Calculated properties

Pb5CdS6 [P-3m1], (10-10) surface, 7.1 Å film by HISS+SOC (remark: doubtful: it includes the strain energy of another functional's geometry) → surface energy 0.29 J/m^2
Al2Fe3Si3 [P-1], substitutional Cu on the Al site (Cu_Al) (13-fold site), 1 in 8 by DFT (r2SCAN) (remark: doubtful: the moment doesn't fit the electron count, so bands are partly filled on this k-mesh) → total spin magnetic moment of the cell 1.025 μ_B, largest on-site spin moment 0.922 μ_B
Se8Sn2Zr3 [C2/m] by hybrid DFT (HSE06) → minimum nearest-neighbour distance 2.576 Å
InAlSe2 [P-1], (100) surface, 4.9 Å film by DFT (PBEsol) → E_vac − E_VBM 5.14 eV